Simulation summary

With r²SCAN+rVV10, we obtain for Cs3ScI6 [Fm-3m] a crystallographic density D_x of 3.85 g/cc, an energy above the convex hull of competing phases of 97 meV/atom and a cohesive energy per atom of 3.12 eV per atom.

Calculations on BaCuP [P-6m2] with r²SCAN yield a crystallographic density D_x of 5.53 g/cc and a cohesive energy per atom of 3.99 eV per atom.

With r²SCAN+rVV10, we obtain for Bi2ClInSe4 [R3m] a crystallographic density D_x of 6.52 g/cc, an energy above the convex hull of competing phases of 15 meV/atom and a cohesive energy per atom of 3.13 eV per atom.

Calculations on AsBeNa [P6_3/mmc] with r²SCAN+rVV10 yield a crystallographic density D_x of 3.21 g/cc, an energy above the convex hull of competing phases of -115 meV/atom and a cohesive energy per atom of 3.22 eV per atom. As measured, AsBeNa (P63/mmc) has a density of 3.16 g/cm³ (Ni2In type, directly measured density).

With r²SCAN, we obtain for Cd3HgSe2Te2 [C2/m] a crystallographic density D_x of 6.34 g/cc, an energy above the convex hull of competing phases of 132 meV/atom and a cohesive energy per atom of 2.10 eV per atom.

With r²SCAN, we obtain for ScTiBe2Ge2 [P63/mmc] a crystallographic density D_x of 4.92 g/cc, an energy above the convex hull of competing phases of 30 meV/atom, a cohesive energy per atom of 4.55 eV per atom and a D(E_F) of 0.39 per eV per atom.

With r²SCAN+rVV10, we obtain for B3F12K2Na [P2_13] a crystallographic density D_x of 2.18 g/cc, an energy above the convex hull of competing phases of 47 meV/atom and a cohesive energy per atom of 5.02 eV per atom.

With r²SCAN, we obtain for B1 CdO a crystallographic density D_x of 8.18 g/cc, an energy above the convex hull of competing phases of -339 meV/atom and a cohesive energy per atom of 3.21 eV per atom. In the lab, CdO (Fm-3m) shows a density of 8.15 g/cm³ (293 K, crystalline) and a cohesive energy of 148 kcal/mol.